Simulation summary

- Si–Ge bond oxidation by peracetic acid in water (Si(GeH3)2F–GeH3 cluster model of SiGe), 3 additional explicit water molecules, 1 M etchant, stepwise oxidation: r²SCAN-D4/SMD//B3LYP-D4 (remark: this method missed its lab check) G_rel of the reactant complex (RC) at 25 °C, with the infinitely separated reactants set to zero 23.1 kJ mol⁻¹, ΔG(INT) vs. separated reactants (adduct, 25 °C) 40.2 kJ mol⁻¹, Gibbs energy of the second transition state relative to the separated reactants (Ge-O forms, Si-Ge breaks, O-O breaks and 2 H transfers, 25 °C) 35.7 kJ/mol, Gibbs free energy change from the separated reactants to the product complex at 25 °C -417.8 kJ mol⁻¹
- adsorbed SiH2 on clean RuAl(110), molecular adsorption, coverage 1.00 nm⁻²: r²SCAN+rVV10 (remark: at best metastable, as a reacted form is lower in r2SCAN+rVV10) shortest bond from adsorbate Si to surface Ru 2.39 angstrom, largest change in Si-H bond length on adsorption -0.022 angstrom
- Ti-doped m-ZrO2 (P21/c), 6.25 cat% Ti, in-plane lattice fixed to the polar phase's (111) plane at 0% biaxial strain, most stable orientation of this phase, one Zr30Ti2O64 special quasirandom structure: r²SCAN+rVV10 (remark: not checked against measurements; the monoclinic phase is strongly distorted) direction-averaged clamped-strain static permittivity 27.4, ε_r,⊥ (static, clamped), long axis ~55° and twofold axis ~55° to the film's normal, normal within its acute angle 23.3, ε_∞ (mean) 4.95, lowest principal clamped static permittivity ε^S 17.7, intermediate principal static dielectric constant (strain-clamped) 26.2, ε_max^S (static, largest principal value) 38.5
- rutile GeO2 (No. 136), Zr on the Ge site, most stable geometry for each charge state: DD-r²SCAN (remark: not checked against measurements) relaxation volume in charge state 0 10.9 Å^3, formation energy sensitivity to equibiaxial tensile strain in the (001) plane for the defect with charge 0, ∂E_form/∂ε -189 meV/%, ∂E_form/∂ε for [100] uniaxial loading with free lateral relaxation, tensile strain positive, charge 0 -50 meV/%
- bridged organosilica glass (SiCOH) with 25% CH2 and 75% O bridges (simulated as Si32C16O48H32), one CO molecule: r²SCAN+rVV10 (remark: not checked against measurements; the glass is a bond-switching model) insertion energy at the most favorable site (from the gas phase, negative when bound, median across 5 cells) -0.30 eV, ZPE-corrected solution energy at the most stable site (relative to the free gas, negative if bound, median of 5 cells) -0.27 eV
- amorphous SiO2 with 4.1 OH per 100 Å² of surface, reaction O-H* + SiMe2(nOct)(NMe2) → O-SiMe2(nOct)* + HNMe2 (SiMe2(nOct)(NMe2) = (dimethylamino)dimethyl(octyl)silane), 2.90 nm² surface unit cell: rev-vdW-DF2//r²SCAN+rVV10 (remark: not checked against measurements; one patch of a glass that a learned potential made; the slab has a lower form) ΔE_rxn (separated reactants → separated products) -1.00 eV, reaction energy between isolated reactants and isolated products, surface annealed -1.09 eV
- pristine (110) facet of Mo, ordered monolayer of the phosphonic acid C4H11O3P (R-PO(OH)2 → RPO3* + H2, R = butyl), 3.58 molecules per square nanometre, with 1 in the computational cell: BEEF-vdW on rev-vdW-DF2 geometries (remark: this kind of calculation missed its lab check; such changes were mostly too negative) coating-induced work function change -1.67 eV
- gaseous CdBr2, name: cadmium dibromide: ωB97M-V without VV10//ωB97X-D3(BJ) (remark: not checked against measurements) static electronic polarizability (α_xx + α_yy + α_zz)/3 11.2 Å^3
- cubic AlCo (No. 221), substrate-free layer, 0.4 nm thick, parallel to the (110) plane, [001] transport, 2 ML slab, 300 K: r²SCAN on rescaled PBEsol geometries (remark: not checked against measurements; functionals differ widely on its moments) ballistic conductance per unit width 7.89 G₀/nm, specific ballistic conductance G_b/A 1.53 ×10¹⁵ S/m², ratio of ballistic conductance per cross-sectional area to that of the bulk 3.68, electrical conductivity normalized to the bulk value for the same constant relaxation time 4.85, ratio of majority-spin to total ballistic conductance 48 %
- ionizing electron–RuF(CO) collision in the gas phase that yields the RuF cation, a neutral CO fragment and 2 free electrons: r²SCAN-D4//ωB97X-D3(BJ) (remark: not checked against measurements) thermochemical threshold E_th(0 K) 10.62 eV
- a-InGaZnO4 at a low density of 4.75 g/cm³, O atom (bonded to 1 In and 2 Zn at 1.82 to 2.06 Å), quenched, defect-free, sample ID 5: HSE06 on r²SCAN geometries (remark: such values missed their lab check; a learned potential made the glass) C_Q(¹⁷O) 3.84 MHz
- bare Pnma-NiSi(010) (shortest cell edge along b), C atom (bonded to 3 H and N; one of 6 alike) of intact adsorbed SiH(NMe2)3, at a coverage of 0.89/nm²: r²SCAN on r²SCAN+rVV10 geometries (remark: the thin slab distorts; the surface is metastable, as it has a lower form; at best metastable, as a reacted form is lower) ground-state partial charge on C from Bader analysis 0.38 e, max–min spread in initial-state C 1s chemical shifts among like atoms 0.55 eV